formula & case & functional & remark & energy required for removal at the least strongly held site found, any ligands being taken from the surface [eV] \\
\hline
initially bare Ru(10-10), after adsorbing 6.5 Cl per nm² & removal of one surface atom as RuCl4(g), 0.92 nm² cell & r2SCAN+rVV10 & not checked against measurements; an upper bound; its electronic state is in doubt; r2SCAN+rVV10's magnetism here may be an artefact & 9.63 \\
initially bare W(110), after adsorbing 7.1 I per nm² & removal of one surface atom as WI(g), 0.85 nm² cell & RPBE//r2SCAN+rVV10 & not checked against measurements; an upper bound & 7.72 \\
(0001)-oriented GaN with NH$_2$ (θ = 0.75) and NH$_3$ (θ = 0.25) preadsorbed on separate top Ga atoms, plus HCl adsorbed at an areal density of 7.6 × 10¹⁴ cm⁻² & removal of one surface atom as NH3(g), 1.05 nm² slab cell & HSE06//r2SCAN+rVV10 & not checked against measurements; a rebuilt layer, which a real surface needn't reach; an upper bound; the polar slab has an unscreened field & 0.80 \\
clean Rh(111) surface after uptake of 4.0 F atoms/nm² & removal of one surface atom as RhF3(g), 0.75 nm² slab cell & rev-vdW-DF2//r2SCAN+rVV10 & not checked against measurements; an upper bound; its electronic state is in doubt; r2SCAN+rVV10's magnetism here may be an artefact & 5.73 \\